First-principles data

| formula | space group | case | method | remark | result |
|---|---|---|---|---|---|
| Au | - | (311)-cut slab, ~9 Å thick | rev-vdW-DF2 | - | DOS within ~0.2 eV of EF 0.323 states/eV per atom |
| (0001)-oriented hcp Cu surface | - | 16.6 Å thick layer | SCAN | - | DOS within ~0.2 eV of EF 0.321 states/eV per atom |
| ReMoS4 | No. 12 | 2D form, 2-layer | r2SCAN+rVV10 | - | DOS within ~0.2 eV of EF 0.437 states/eV per atom |
| (001)-oriented NiPtV surface | No. 15 | 4.3 Å thick layer | AM05 | - | DOS within ~0.2 eV of EF 0.906 states/eV per atom |
| (10-10)-oriented Ti2CN surface | No. 164 | 7.8 Å thick layer | PBE | - | DOS within ~0.2 eV of EF 0.669 states/eV per atom |
| Mo | Im-3m | (111) surface, 9.9 Å film | revPBE | - | DOS within ~0.2 eV of EF 0.734 states/eV per atom |
| MgLa3 | - | (111)-cut slab, thickness of about 9 Å, with substitution of the outermost La by Pt | PBEsol | - | DOS within ~0.2 eV of EF 0.655 states/eV per atom |
| ZrV2N3 | P-3m1 | (10-10) surface, 10.5 Å film | vdW-DF2 | - | DOS within ~0.2 eV of EF 0.570 states/eV per atom |
| (010)-oriented NiPtSi2 surface | No. 26 | 11.6 Å thick layer | PBEsol | - | DOS within ~0.2 eV of EF 0.488 states/eV per atom |
| Ag | - | (0001) film, about 10 Å thick, with Au for the outermost Ag | RPBE+D3+SOC | doubtful | DOS within ~0.2 eV of EF 0.286 states/eV per atom |
| MnNbAs2 | P-3m1 | - | PBEsol | - | DOS within ~0.2 eV of EF 0.770 states/eV per atom; average Fermi velocity 3.135 10⁵ m/s; spin polarisation of the electronic states near the Fermi level -25.18 %; highest spin magnetic moment among all atomic sites 2.796 μB |
| (11-20)-oriented Sr2N surface | No. 166 | 3.8 Å thick layer | PBE | doubtful | DOS within ~0.2 eV of EF 0.275 states/eV per atom |
| (001)-oriented rocksalt HfN surface | - | 11.2 Å thick layer | PW91 | - | DOS within ~0.2 eV of EF 0.316 states/eV per atom |
| TaRuO4 | Cmmm | (100) surface, 9.6 Å film | LDA | - | DOS within ~0.2 eV of EF 0.762 states/eV per atom |
| PdNiSi2 | P21/m | (010) surface, 5.1 Å film | LDA | doubtful | DOS within ~0.2 eV of EF 0.368 states/eV per atom |
| HfPtBi | I4mm | (110) surface, 9.7 Å film | WC | doubtful | DOS within ~0.2 eV of EF 0.376 states/eV per atom |
| (11-20)-oriented WC-type NbN surface | - | 5.8 Å thick layer | PBEsol | - | DOS within ~0.2 eV of EF 0.572 states/eV per atom |
| (001)-oriented NbTa2Si6 surface | No. 21 | 13.1 Å thick layer | r2SCAN | - | DOS within ~0.2 eV of EF 0.609 states/eV per atom |
| (100)-oriented ordered Zr0.5Ti0.5Si surface | No. 11 | 15.4 Å thick layer | PBE | - | DOS within ~0.2 eV of EF 0.512 states/eV per atom |
| (100)-oriented BiGa surface | No. 129 | 4.7 Å thick layer | MS2 | - | DOS within ~0.2 eV of EF 0.294 states/eV per atom |
| (110)-oriented MgSr surface | No. 221 | 11.8 Å thick layer | LDA | - | DOS within ~0.2 eV of EF 1.032 states/eV per atom |
| (11-20)-oriented MoP surface | No. 187 | 8.0 Å thick layer | PBEsol | - | DOS within ~0.2 eV of EF 0.920 states/eV per atom |
| (100)-oriented ZrFe2Si2 surface | No. 139 | 5.7 Å thick layer | LDA | doubtful | DOS within ~0.2 eV of EF 1.081 states/eV per atom |
| (110)-oriented fcc In surface | - | 11.8 Å thick layer | BLYP | doubtful | DOS within ~0.2 eV of EF 0.730 states/eV per atom |